Simulation summary

When monoclinic NiSnTe3 [#8] is calculated with r²SCAN+rVV10, the volumetric mass density is 6.92 g cm⁻³, the energy relative to competing phases is 20 meV/atom, the cohesion energy is 3.42 eV/atom and the DOS at EF is 0.39 per eV per atom. We ran DFT-r2SCAN on triclinic Ba3ScInN4 [#2] and found that its volumetric mass density is 5.67 g cm⁻³, its energy relative to competing phases is 145 meV/atom and its cohesion energy is 4.37 eV/atom. When orthorhombic Mo2Mn4Zn3Ga2Al2B2 [#65] is calculated with DFT-r2SCAN, the volumetric mass density is 6.90 g cm⁻³, the energy relative to competing phases is 77 meV/atom, the cohesion energy is 3.82 eV/atom and the DOS at EF is 0.40 per eV per atom. We ran r²SCAN+rVV10 on monoclinic CuRu2OI6 [#10] and found that its volumetric mass density is 5.91 g cm⁻³, its energy relative to competing phases is 62 meV/atom, its cohesion energy is 3.17 eV/atom and its DOS at EF is 0.55 per eV per atom. We ran DFT-r2SCAN on rhombohedral AgInF4 [#166] and found that its volumetric mass density is 6.08 g cm⁻³, its energy relative to competing phases is 35 meV/atom and its cohesion energy is 3.70 eV/atom. We ran r²SCAN+rVV10 on triclinic Sn3O5Te [#2] and found that its volumetric mass density is 6.48 g cm⁻³, its energy relative to competing phases is 34 meV/atom, its cohesion energy is 4.64 eV/atom and its DOS at EF is 0.04 per eV per atom. We ran DFT-r2SCAN on wurtzite LiF [#186] and found that its volumetric mass density is 2.19 g cm⁻³, its energy relative to competing phases is 32 meV/atom and its cohesion energy is 4.37 eV/atom. When LiF (Fm-3m) is measured, the cohesive energy is 854.33 kJ/mol (298 K). When LiF (halite type, Fm-3m) is measured, the density is 2.638 g/cm³ (X-ray density). We ran DFT-PBEsol on monoclinic TiOs3O8 [#3] and found that its volumetric mass density is 10.15 g cm⁻³, its energy relative to competing phases is 23 meV/atom and its DOS at EF is 0.36 per eV per atom. We ran r²SCAN+rVV10 on monoclinic AuNbSbTe4 [#14] and found that its volumetric mass density is 7.57 g cm⁻³, its energy relative to competing phases is 50 meV/atom, its cohesion energy is 3.60 eV/atom and its DOS at EF is 0.31 per eV per atom. When orthorhombic Zn4BeO5 [#33] is calculated with DFT-r2SCAN, the volumetric mass density is 5.50 g cm⁻³, the energy relative to competing phases is 21 meV/atom and the cohesion energy is 4.27 eV/atom. We ran r²SCAN+rVV10 on orthorhombic InVTe3 [#62] and found that its volumetric mass density is 6.17 g cm⁻³, its energy relative to competing phases is 40 meV/atom and its cohesion energy is 3.49 eV/atom. We ran r²SCAN+rVV10 on tetragonal CuSnP [#129] and found that its volumetric mass density is 6.39 g cm⁻³, its energy relative to competing phases is 192 meV/atom, its cohesion energy is 3.62 eV/atom and its DOS at EF is 0.45 per eV per atom.